Computed values

F5Pd2Tl in Imma by DFT (r2SCAN) => formation enthalpy -1.57 eV per atom